Simulation summary

CuPtMg4 (space group I422, No. 97), (100) slab, 9.6 Å thick film; HSE12s; density of states within about 0.2 eV of the Fermi level: 0.369 states/eV per atom